Simulation summary

* KCu$_3$Se$_2$ in P$\bar{3}$m1, using the RbCu$_3$Se$_2$ cell parameters: DD-r2SCANH calculated smallest direct gap 2.910 eV
* La$_2$AlSi$_2$ in Immm: HSE06 lowest optical phonon at the zone centre (negative if imaginary) 115.7 cm⁻¹